When a Ga atom (bonded to 4 O; 3.49 Å from the defect) at an O vacancy holding two H (charge +2; as one H on metal and a hydroxyl; the missing O was bonded to 1 In, 1 Ga and 1 Zn; nearest metals In at 2.0 Å, Ga at 2.0 Å, Zn at 2.5 Å, Zn at 2.9 Å and Ga at 2.9 Å) in a-InGaZnO4 model prepared by cooling at 3 K/ps is calculated with HSE06 on r²SCAN geometries (remark: such values missed their lab check; a learned potential made the glass; the sign means little, as η is near 1), the C_Q(⁷¹Ga) is -17.5 MHz.
When the (11-24)[1-100] symmetric tilt grain boundary in hcp Ru is calculated with PBEsol + Landauer transport (remark: the same calculation in r2SCAN missed its lab check), the resistance–area product (RA) is 0.740 fΩ m², the average reflection probability R is 56.4 % and the Landauer conductance per unit area is 0.7630 ×10¹⁵ S/m².
When tetrakis(dimethylamido)hafnium adsorbed on a full inhibitor layer of butylphosphonic acid (bound by BuPO3H2 + OH* → PC4H10O3* + H2O; 0.7 per nm²) on methylated amorphous SiO2 with 2.8 Si-CH3/nm² and 1.4 OH/nm² (model of SiOCH) (at a gas pressure of 10 Pa, in a 1.45 nm² simulation cell) is calculated with transition-state theory on r²SCAN+rVV10 (remark: not checked against measurements; one patch of a glass that a learned potential made; the slab may have a lower form; with estimated vibrations), the log10(θ) at adsorption-desorption equilibrium for the intact molecule, 250 °C, reactions ignored is -8.5.
When a free-standing (111) film of 5 cation layers cut from monoclinic (P21/c) HfO2 (with 1 × (O added as a peroxide) on each face per 49 Å² cell) is calculated with r²SCAN+rVV10 (remark: not checked against measurements), the E_surf (mean of both faces, relative to the crystal and free O2 at 0 K) is 1.81 J/m^2, the formation energy relative to monoclinic P21/c bulk and gas-phase O2 at 0 K is 547.7 meV per cation, the ΔE_rxn for bare film + O2 → surface peroxide, per O added (negative if exothermic) is 0.230 eV, the abs(E_vac(top face) − E_vac(bottom face)) is 0.00 eV and the ΔIP vs. bare film (bulk VBM reference, mean of both surfaces) is 0.23 eV.
We ran transition-state theory on rev-vdW-DF2//r²SCAN+rVV10 on the etch step H2O2(g) → H2O (near the surface, with no covalent bond to it) + O (on the site's own Si and its neighbour Si), with the surface's Si-Si parted (the first reaction of H2O2 near the Si-O back bond of (*O)(*Si)(*SiH)SiH; O inserted in one of its back bonds) on H/Si(100)-(2×1) with H-Si-Si-H dimers (simulation box with 1.18 nm² in-plane area) (remark: r2SCAN+rVV10 missed its lab check on barriers; another bond may react more easily) and found that its log10(r/s⁻¹) for barrier crossing per vacant site from the gas at 1 Torr and 25 °C is 1.4, its log10(r/s⁻¹) for barrier crossing per vacant site from the gas at 1 Torr and 250 °C is 1.8, its log10(r/s⁻¹) for barrier crossing per vacant site from the gas at 1 Torr and 600 °C is 2.3, its log10 of the rate constant in s⁻¹ for passage from the adsorbed state through the TS at 25 °C is 7.0, its log10 of the rate constant in s⁻¹ for passage from the adsorbed state through the TS at 250 °C is 9.3 and its log10 of the rate constant in s⁻¹ for passage from the adsorbed state through the TS at 600 °C is 10.6.
We ran DFT-PBEsol on randomly placed interstitial B atoms in Cu (Fm-3m) (2.9 per 100 lattice sites) and found that its density of states at the Fermi level is 0.30 states/(eV atom).
We ran transition-state theory on r²SCAN+rVV10 on the reaction Mo(C6H6)* + H2 → Mo(H2)* + C6H6 (with the co-reactant's H-H bond parted) on amorphous Si3N4 with 4.3 NH2 and 4.3 NH per nm², carrying the product of Mo(C6H6)2 → Mo(C6H6)* + C6H6 (at a gas pressure of 10 Pa, in a 1.16 nm² simulation cell) (remark: not checked against measurements; a higher saddle may lie on the way; a lower path may exist; a structure isn't fully relaxed; includes a rearrangement of the surface; its edge-sharing tetrahedra may be unusually reactive; its electronic state is in doubt; one patch of a glass that a learned potential made; the adsorbed molecule has a nearly broken bond; the precursor's own reaction is doubtful; the products lie above the transition state; the saddle may be that of another motion; the slab has a lower form; with estimated vibrations) and found that its log10 of the pre-exponential factor for the reaction from the adsorbed state in s⁻¹ at 250 °C is 12.7 and its log10 of the first-order rate constant for reaction of the adsorbed species, in s⁻¹, at 250 °C is -7.4.
When HBr adsorbed on bare GaN(10-10) (coverage 1.01 per nm², reacted: split into Br (on Ga) and H (on N), 1 Br-H bond opened) is calculated with rev-vdW-DF2//r²SCAN+rVV10 (remark: not checked against measurements; other products may be lower), the adsorption energy of the reacted state relative to the gas-phase molecule (negative if exothermic) is -3.01 eV.
When a substrate-free ZrO2 film with a thickness of 8 cation layers, cut parallel to the (011) plane of the polar Pca21 crystal (P ∥ c, 3 HCl(ads) per face, 38 Å² cell) is calculated with r²SCAN+rVV10 (remark: not checked against measurements; it may have no barrier to the lower form; only metastable), the separation of cation layers 1 and 2 (layer 1 at the face with positive polarization charge) is 1.629 Å, the separation of cation layers 2 and 3 (layer 1 at the face with positive polarization charge) is 1.870 Å, the separation of cation layers 3 and 4 (layer 1 at the face with positive polarization charge) is 1.791 Å, the separation of cation layers 4 and 5 (layer 1 at the face with positive polarization charge) is 1.836 Å, the separation of cation layers 5 and 6 (layer 1 at the face with positive polarization charge) is 1.767 Å and the separation of cation layers 6 and 7 (layer 1 at the face with positive polarization charge) is 1.920 Å.